At the r2SCAN+rVV10 level, CaAgI (No. 164) shows a D_calc of 4.70 g/cm³, an energy above the convex hull of competing phases of 98 meV atom⁻¹, an E_coh of 3.23 eV/atom and an electronic density of states at the Fermi level N(E_F) of 0.19 per eV per atom.